Calculated properties

Formula; Symmetry; Functional; Mean atomic volume [Å³ per atom]
ScNbCo4; F-43m; PBEsol; 12.4